DFT results

Formula, Space group, System, Theory, Result, experimental value
NaSbO2(OH)2, P21/c, -, r2SCAN+rVV10, mass density 4.48 g/cm^3; formation energy ΔE_cp relative to the most competing phases 5 meV per atom; cohesive energy E_c 4.04 eV per atom, -
perovskite LuMnO3, -, -, r2SCAN, mass density 8.44 g/cm^3; formation energy ΔE_cp relative to the most competing phases 33 meV per atom; cohesive energy E_c 6.21 eV per atom, -
Ag3Au2In5Se10, P1, -, r2SCAN+rVV10, mass density 6.32 g/cm^3; formation energy ΔE_cp relative to the most competing phases 39 meV per atom; cohesive energy E_c 3.31 eV per atom, -
Ti2Ta7O9, C2/m, -, PBE, mass density 11.24 g/cm^3; formation energy ΔE_cp relative to the most competing phases 45 meV per atom; cohesive energy E_c 7.42 eV per atom; total DOS at the Fermi energy 0.26 per eV per atom, -
Cs2AgVS4, Fddd, -, r2SCAN, mass density 3.63 g/cm^3; formation energy ΔE_cp relative to the most competing phases -54 meV per atom; cohesive energy E_c 3.76 eV per atom, -
Rb3BiBr6, R-3c, -, PBE, mass density 3.61 g/cm^3; formation energy ΔE_cp relative to the most competing phases -10 meV per atom; cohesive energy E_c 2.72 eV per atom, Rb3BiBr6 (phase not stated): density 4.19 g/cm³ (single crystal)
TiNiCu, I4mm, -, PBE, mass density 7.24 g/cm^3; formation energy ΔE_cp relative to the most competing phases -29 meV per atom; cohesive energy E_c 4.84 eV per atom; total DOS at the Fermi energy 0.49 per eV per atom, -
Li2CoF6, P42/mnm, -, r2SCAN, mass density 3.49 g/cm^3; formation energy ΔE_cp relative to the most competing phases -73 meV per atom; cohesive energy E_c 3.98 eV per atom, -
ScNbAl4, F-43m, -, r2SCAN, mass density 4.07 g/cm^3; formation energy ΔE_cp relative to the most competing phases 25 meV per atom; cohesive energy E_c 4.61 eV per atom; total DOS at the Fermi energy 0.06 per eV per atom, -
Ta3NiSi2C, Fd-3m, non-spin-polarized, r2SCAN, mass density 12.08 g/cm^3; cohesive energy E_c 7.11 eV per atom; total DOS at the Fermi energy 0.343 per eV per atom, -
Zr3Ti2Sn3C, P63/mcm, -, PBEsol, mass density 7.46 g/cm^3; total DOS at the Fermi energy 0.70 per eV per atom, -
Sr(PF6)2, P-4m2, -, r2SCAN+rVV10, mass density 3.07 g/cm^3; formation energy ΔE_cp relative to the most competing phases 3 meV per atom; cohesive energy E_c 4.46 eV per atom, -
V4Al, R-3m, -, r2SCAN, mass density 5.43 g/cm^3; formation energy ΔE_cp relative to the most competing phases 12 meV per atom; cohesive energy E_c 4.67 eV per atom; total DOS at the Fermi energy 0.59 per eV per atom, -
VO, C2/m, -, r2SCAN+U, mass density 5.55 g/cm^3; formation energy ΔE_cp relative to the most competing phases 25 meV per atom, VO (Fm-3m): density 5.76 g/cm³ (288 to 298 K)
Ca2Rh2CuSi3, Amm2, -, r2SCAN, mass density 5.12 g/cm^3; formation energy ΔE_cp relative to the most competing phases -8 meV per atom; cohesive energy E_c 4.94 eV per atom; total DOS at the Fermi energy 0.32 per eV per atom, -
YMn4In, F-43m, -, r2SCAN, mass density 6.39 g/cm^3; cohesive energy E_c 3.35 eV per atom; total DOS at the Fermi energy 0.475 per eV per atom, -
Na3Cu3Mn2O10, Cm, -, r2SCAN+U, mass density 4.36 g/cm^3, -
ordered NTe0.5S1.5, Pnma, -, r2SCAN+D4, mass density 3.05 g/cm^3; formation energy ΔE_cp relative to the most competing phases 503 meV per atom, -
KTlTeCl6, P312, -, r2SCAN+rVV10, mass density 3.24 g/cm^3; formation energy ΔE_cp relative to the most competing phases 68 meV per atom; cohesive energy E_c 2.73 eV per atom, -
PON, I212121, non-spin-polarized, r2SCAN, mass density 2.72 g/cm^3; cohesive energy E_c 4.96 eV per atom, -
YHCl2, P63/mmc, -, rev-vdW-DF2, mass density 3.42 g/cm^3; formation energy ΔE_cp relative to the most competing phases -50 meV per atom, -
K2PdCl6, I4/mmm, -, r2SCAN, mass density 2.91 g/cm^3; formation energy ΔE_cp relative to the most competing phases 108 meV per atom; cohesive energy E_c 2.80 eV per atom, -
SrRh2Cu3, Cmmm, -, r2SCAN, mass density 8.25 g/cm^3; cohesive energy E_c 4.19 eV per atom; total DOS at the Fermi energy 0.471 per eV per atom, -
Rb2Zr4O9, R3m, -, r2SCAN, mass density 4.84 g/cm^3; cohesive energy E_c 6.60 eV per atom, -